Computed values

r²SCAN run on La4CoAu2 (C2/m, no. 12) finished: shear modulus of elasticity = 11.9 GPa, Young's modulus of elasticity = 32.9 GPa, Poisson ratio (ν) = 0.38, crystallographic density D_x = 8.28 g/cc, B = 44.6 GPa, A^U = 1.5
r²SCAN run on Y6Mg23Rh (Fm-3m, no. 225) finished: shear modulus of elasticity = 20.3 GPa, Young's modulus of elasticity = 52.7 GPa, Poisson ratio (ν) = 0.30, crystallographic density D_x = 2.72 g/cc, B = 43.2 GPa, A^U = 2.3
r2SCAN+rVV10 run on Rb3BS3 (P21/c) finished: shear modulus of elasticity = 8.7 GPa, Young's modulus of elasticity = 22.4 GPa, Poisson ratio (ν) = 0.29, crystallographic density D_x = 2.97 g/cc, B = 15.7 GPa, A^U = 1.7
r2SCAN+U run on Ca3FeAlSi3O12 (Ia-3, no. 206) finished: shear modulus of elasticity = 97.5 GPa, Young's modulus of elasticity = 244 GPa, Poisson ratio (ν) = 0.25, crystallographic density D_x = 3.72 g/cc, B = 163 GPa, A^U = 0.02
r²SCAN run on K3Lu(PO4)2 (P21/m, no. 11) finished: shear modulus of elasticity = 38.0 GPa, Young's modulus of elasticity = 94.5 GPa, Poisson ratio (ν) = 0.24, crystallographic density D_x = 4.19 g/cc, B = 58.1 GPa, A^U = 0.51
r²SCAN run on RhPdP (P4/nmm, no. 129) finished: shear modulus of elasticity = 60.1 GPa, Young's modulus of elasticity = 162 GPa, Poisson ratio (ν) = 0.35, crystallographic density D_x = 9.25 g/cc, B = 179 GPa, A^U = 1.3
r²SCAN run on MnPt2Al4 (R-3m) finished: shear modulus of elasticity = 73.2 GPa, Young's modulus of elasticity = 189 GPa, Poisson ratio (ν) = 0.29, crystallographic density D_x = 8.53 g/cc, B = 150 GPa, A^U = 0.59
r2SCAN+rVV10 run on Ge4Se9 (Pca21) finished: shear modulus of elasticity = 10.0 GPa, Young's modulus of elasticity = 24.4 GPa, Poisson ratio (ν) = 0.22, crystallographic density D_x = 4.38 g/cc, B = 12.0 GPa, A^U = 2.7
r²SCAN run on ScAlGe2 (I4/mmm, no. 139) finished: shear modulus of elasticity = 46.0 GPa, Young's modulus of elasticity = 116 GPa, Poisson ratio (ν) = 0.26, crystallographic density D_x = 5.10 g/cc, B = 78.5 GPa, A^U = 0.84
r²SCAN run on Ti2CuIn (I4/mmm, no. 139) finished: shear modulus of elasticity = 57.3 GPa, Young's modulus of elasticity = 148 GPa, Poisson ratio (ν) = 0.29, crystallographic density D_x = 6.84 g/cc, B = 117 GPa, A^U = 2.5
r2SCAN+U run on FeIn2SnO6 (P1, no. 1) finished: shear modulus of elasticity = 60.3 GPa, Young's modulus of elasticity = 162 GPa, Poisson ratio (ν) = 0.34, crystallographic density D_x = 6.80 g/cc, B = 166 GPa, A^U = 0.21
r²SCAN run on Nb4AlSnC2 (P-6m2, no. 187) finished: shear modulus of elasticity = 101 GPa, Young's modulus of elasticity = 254 GPa, Poisson ratio (ν) = 0.26, crystallographic density D_x = 7.39 g/cc, B = 174 GPa, A^U = 0.23